rev-vdW-DF2 run on atomic O adsorbed on W(110), with half a layer of O in threefold hollows (2×1), coverage 0.88 per nm² (remark: not checked against measurements; a bond of the surface opens) finished: adsorption energy (negative if bound) = -6.96 eV, adsorption energy (against half a free O2 molecule) = -3.87 eV
LAK on r2SCAN geometries run on a-InGaZnO (In:Ga:Zn = 2:1:1), O atom (bonded to 1 In and 2 Ga at 1.83 to 2.23 Å), defect-free, quenched sample 3 (remark: such values missed their lab check; a learned potential made the glass) finished: quadrupole coupling C_Q of ¹⁷O = 5.27 MHz
r2SCAN+rVV10 run on PH2(tBu) adsorbed on hydroxylated α-Al2O3(0001), with 15.3 bridging OH per nm², coverage 0.73 per nm², intact finished: deformation energy of the surface = 0.03 eV, deformation energy of the adsorbate = 0.01 eV, interaction energy of the deformed adsorbate and surface = -0.57 eV, nonlocal dispersion term of the adsorption energy = -0.30 eV
DFT (r2SCAN) run on O vacancy in a-InGaZnO4 (quench rate 270 K/ps), mean over O sites bonded to 2 In + 1 Ga (remark: a learned potential made the glass; not checked against measurements) finished: energy relative to the average O site (charge +2) = 0.04 eV